{"compound": "reaction of the HF2⁻ anion with YCl2(H2O)–OY(OH)2(H2O) (model compound for Y2O3) that cleaves the Y–O linkage in water", "system": "3 further explicit waters, etchant at 1 mol/L, an alternative to the lowest path found, a path on which the metal first binds the new group", "method": "LC-ωPBE-D3(BJ)/SMD//B3LYP-D4", "remark": "this method missed its lab check; the metal has fewer neighbors than in many solids, so may react far more easily than its film; the metal may hold too few waters; ωB97M-V's barriers on metals are below measured ones; forms with a further bridge, which can be much lower, were left out", "overall free-energy barrier ΔG‡ (25 °C, largest climb from the reactants or any earlier minimum) [kJ mol⁻¹]": 55.6}
{"compound": "Si–N bond cleavage by aqueous HF2⁻ in the silicon nitride cluster model Si(NH2)3-NH2", "system": "1 further explicit water, etchant at 1 mol/L, associative path", "method": "DLPNO-CCSD(T)/CBS//B3LYP-D4 plus ωB97M-V/SMD solvation", "remark": "this method missed its lab check; with so few waters the barrier may be far off; ωB97M-V's Si-N barriers are far below those from measured etch rates", "overall free-energy barrier ΔG‡ (25 °C, largest climb from the reactants or any earlier minimum) [kJ mol⁻¹]": 63.4, "decadic logarithm of the Eyring–Polanyi rate per bond in s⁻¹ at 25 °C with etchant at 1 mol dm⁻³": 1.7}
{"compound": "GeH2(GeH3)-GeH3 + HF reaction in water (Ge-Ge cleavage, Ge cluster model)", "system": "6 further explicit waters, etchant at 1 mol/L, direct path with no adduct", "method": "LC-ωPBE-D3(BJ)/SMD//B3LYP-D4", "remark": "this method missed its lab check; ωB97M-V's barriers for Ge and SiGe are far above those from measured etch rates", "overall free-energy barrier ΔG‡ (25 °C, largest climb from the reactants or any earlier minimum) [kJ mol⁻¹]": 168.4, "decadic logarithm of the Eyring–Polanyi rate per bond in s⁻¹ at 25 °C with etchant at 1 mol dm⁻³": -16.7}
{"compound": "Hf–N hydrolysis step in wet etching of surface-oxidized hafnium nitride by pure water (Hf(OH)3-NH2 cluster)", "system": "3 further explicit waters, in pure water, hydrolysis", "method": "ωB97M-V/C-PCM//B3LYP-D4", "remark": "this method missed its lab check; the metal has fewer neighbors than in many solids, so may react far more easily than its film; the metal may hold too few waters; ωB97M-V's barriers on metals are below measured ones", "overall free-energy barrier ΔG‡ (25 °C, largest climb from the reactants or any earlier minimum) [kJ mol⁻¹]": 50.1, "log10(k_Eyring/s⁻¹) per bond at 25 °C in pure water": 4.0}
{"compound": "aqueous cleavage of the Si-P bond of Si(OH)3-PH2 (a cluster model of phosphorus-doped silicon) by F⁻", "system": "3 further explicit waters, etchant at 1 mol/L, associative path", "method": "ωB97M-V/SMD//B3LYP-D4", "remark": "this method missed its lab check", "overall free-energy barrier ΔG‡ (25 °C, largest climb from the reactants or any earlier minimum) [kJ mol⁻¹]": 34.0, "decadic logarithm of the Eyring–Polanyi rate per bond in s⁻¹ at 25 °C with etchant at 1 mol dm⁻³": 6.8, "dilute-limit log k at 25 °C (k = second-order Eyring rate constant per bond in M⁻¹ s⁻¹)": 6.8}
{"compound": "Si–O bond cleavage in SiF3-OSiH3 (a cluster model of SiO2) by F⁻ in aqueous solution", "system": "6 further explicit waters, etchant at 1 mol/L, associative path", "method": "PBE0-D3(BJ)/SMD//B3LYP-D4", "remark": "this method missed its lab check", "overall free-energy barrier ΔG‡ (25 °C, largest climb from the reactants or any earlier minimum) [kJ mol⁻¹]": 29.0, "decadic logarithm of the Eyring–Polanyi rate per bond in s⁻¹ at 25 °C with etchant at 1 mol dm⁻³": 7.7}
{"compound": "the aqueous cleavage of the Ti-N bond of Ti(OH)3-NH2 (a cluster model of the oxidised surface of a nitride of Ti) by H3PO4", "system": "3 further explicit waters, etchant at 1 mol/L, a path on which the metal first binds the new group", "method": "ωB97M-V/SMD//B3LYP-D4", "remark": "this method missed its lab check; the metal has fewer neighbors than in many solids, so may react far more easily than its film; the metal may hold too few waters; ωB97M-V's barriers on metals are below measured ones", "overall free-energy barrier ΔG‡ (25 °C, largest climb from the reactants or any earlier minimum) [kJ mol⁻¹]": 43.8, "decadic logarithm of the Eyring–Polanyi rate per bond in s⁻¹ at 25 °C with etchant at 1 mol dm⁻³": 5.1}
{"compound": "Si–N bond rupture upon H3PO4 attack on the silicon nitride model compound Si(NH2)2(OH)-NHSiH3 in aqueous media", "system": "3 further explicit waters, etchant at 1 mol/L, a second alternative to the lowest path found, associative path", "method": "ωB97M-V/C-PCM//B3LYP-D4", "remark": "this method missed its lab check; ωB97M-V's Si-N barriers are far below those from measured etch rates", "overall free-energy barrier ΔG‡ (25 °C, largest climb from the reactants or any earlier minimum) [kJ mol⁻¹]": 77.3}